harmonic transition-state theory on RPBE//rev-vdW-DF2 predicts that the reaction MoF5* + H* → MoF4* + HF* on Si-terminated Mo3Si(110) (remark: a lower path, on which other bonds change too, may exist) has a log10 of the forward rate constant in s⁻¹ (200 °C, per site at unit coverages) of 2.7, a log10 of the forward rate constant in s⁻¹ (300 °C, per site at unit coverages) of 4.7 and a log10 of the forward rate constant in s⁻¹ (400 °C, per site at unit coverages) of 6.1.
harmonic transition-state theory on optB88-vdW//rev-vdW-DF2 predicts that HCHO* → HCO* + H* on Ir(111) at a MeCp precoverage of 1.9 nm⁻² (supercell area of 1.61 nm²) (remark: the same calculation in rev-vdW-DF2 missed its lab check on clean surfaces' barriers; the saddle is mainly another motion than the bond's breaking) has a log10 of the forward rate constant in s⁻¹ (200 °C) of 11.3, a log10 of the forward rate constant in s⁻¹ (300 °C) of 11.5, a log10 of the forward rate constant in s⁻¹ (400 °C) of 11.7 and a log10 of the backward rate constant in s⁻¹ (300 °C, per site at unit coverages) of 5.7.
harmonic transition-state theory on RPBE//rev-vdW-DF2 gives the reaction WH2(cyclo[CCHCHCHCH])(Cp)* → WH2(Cp)* + cyclo[CCHCHCHCH]* on W(110) a log10 of the forward rate constant in s⁻¹ (200 °C) of 3.5, a log10 of the forward rate constant in s⁻¹ (300 °C) of 5.3, a log10 of the forward rate constant in s⁻¹ (400 °C) of 6.5 and a log10 of the backward rate constant in s⁻¹ (300 °C, per site at unit coverages) of 4.0.
harmonic transition-state theory on RPBE//rev-vdW-DF2 predicts that dissociation of adsorbed cyclo[C(CH₃)CH₂CH₂CH₂CH₂] into cyclo[C(CH₃)CH₂CH₂CH₂CH]* and H* on Rh(111) has a log10 of the forward rate constant in s⁻¹ (200 °C) of 11.5, a log10 of the forward rate constant in s⁻¹ (300 °C) of 11.7, a log10 of the forward rate constant in s⁻¹ (400 °C) of 11.9 and a log10 of the backward rate constant in s⁻¹ (300 °C, per site at unit coverages) of 6.8.
harmonic transition-state theory on r2SCAN+rVV10//rev-vdW-DF2 gives the reaction Mo(acac)* → Mo* + acac* on Mo(111) (acac: acetylacetonate) (remark: the same calculation in rev-vdW-DF2 missed its lab check on barriers; the barrier may be too low, as DFT didn't follow the whole path; an earlier saddle may be higher; the saddle is mainly another motion than the bond's breaking) a log10 of the forward rate constant in s⁻¹ (200 °C) of 3.3, a log10 of the forward rate constant in s⁻¹ (300 °C) of 5.1, a log10 of the forward rate constant in s⁻¹ (400 °C) of 6.3 and a log10 of the backward rate constant in s⁻¹ (300 °C, per site at unit coverages) of 4.4.
harmonic transition-state theory on rev-vdW-DF2 predicts that the surface reaction CH₃CCHC_ads → CH₂CCHC_ads + H_ads on single-crystal Ru(101̄1) (remark: this method missed its lab check on barriers) has a log10 of the forward rate constant in s⁻¹ (200 °C) of 9.4, a log10 of the forward rate constant in s⁻¹ (300 °C) of 9.9, a log10 of the forward rate constant in s⁻¹ (400 °C) of 10.4 and a log10 of the backward rate constant in s⁻¹ (300 °C, per site at unit coverages) of 7.0.
harmonic transition-state theory on RPBE//rev-vdW-DF2 gives the reaction Si2H6* + F* → SiH3SiH2* + HF* on Si-terminated TaSi2(10-12) (remark: an adsorbate has partly split; a lower path, on which other bonds change too, may exist; a much lower path may exist) a log10 of the forward rate constant in s⁻¹ (200 °C, per site at unit coverages) of -8.6, a log10 of the forward rate constant in s⁻¹ (300 °C, per site at unit coverages) of -4.5 and a log10 of the forward rate constant in s⁻¹ (400 °C, per site at unit coverages) of -1.6.
harmonic transition-state theory on r2SCAN+rVV10//rev-vdW-DF2 predicts that PO_ads → O_ads + P_ads on NiSi(111), Ni/Si-terminated (remark: the same calculation in rev-vdW-DF2 missed its lab check on barriers; no saddle, as the path falls straight to the products) has a log10 of the forward rate constant in s⁻¹ (200 °C) of 9.7, a log10 of the forward rate constant in s⁻¹ (300 °C) of 10.2, a log10 of the forward rate constant in s⁻¹ (400 °C) of 10.6 and a log10 of the backward rate constant in s⁻¹ (300 °C, per site at unit coverages) of 2.5.
harmonic transition-state theory on rev-vdW-DF2 predicts that CH₃C(CH₂)CH₃_ads → CH₃C(CH₂)CH₂_ads + H_ads on aluminum-terminated RuAl(100) (remark: this method missed its lab check on barriers) has a log10 of the forward rate constant in s⁻¹ (200 °C) of 2.5, a log10 of the forward rate constant in s⁻¹ (300 °C) of 4.3, a log10 of the forward rate constant in s⁻¹ (400 °C) of 5.6, a log10 of the backward rate constant in s⁻¹ (300 °C, per site at unit coverages) of 1.6 and a log10 of the reaction probability per collision from the gas (300 °C) of -5.9.
harmonic transition-state theory on rev-vdW-DF2 predicts that the step Al(Me-amd)(C₂H₅)_ad → Al(Me-amd)_ad + C₂H₅_ad on the Al/Rh-terminated RhAl(110) slab (Me-amd: N,N'-dimethylacetamidinate) (remark: this method missed its lab check on barriers) has a log10 of the forward rate constant in s⁻¹ (200 °C) of 6.9, a log10 of the forward rate constant in s⁻¹ (300 °C) of 8.1, a log10 of the forward rate constant in s⁻¹ (400 °C) of 8.9 and a log10 of the backward rate constant in s⁻¹ (300 °C, per site at unit coverages) of 7.2.
harmonic transition-state theory on optB88-vdW//rev-vdW-DF2 gives the reaction PH3* → PH2* + H* on Ni-terminated δ-Ni2Si(100) (axes b < a < c) (remark: the same calculation in rev-vdW-DF2 missed its lab check on barriers) a log10 of the forward rate constant in s⁻¹ (200 °C) of 10.4, a log10 of the forward rate constant in s⁻¹ (300 °C) of 10.7, a log10 of the forward rate constant in s⁻¹ (400 °C) of 10.9, a log10 of the backward rate constant in s⁻¹ (300 °C, per site at unit coverages) of 8.6 and a log10 of the reaction probability per collision from the gas (300 °C) of 0.0.
harmonic transition-state theory on optB88-vdW//rev-vdW-DF2 predicts that the reaction CNH* → CN* + H* on Al-terminated Al3Ta(110) (remark: the same calculation in rev-vdW-DF2 missed its lab check on barriers) has a log10 of the forward rate constant in s⁻¹ (200 °C) of 3.8, a log10 of the forward rate constant in s⁻¹ (300 °C) of 5.4, a log10 of the forward rate constant in s⁻¹ (400 °C) of 6.6 and a log10 of the backward rate constant in s⁻¹ (300 °C, per site at unit coverages) of 4.3.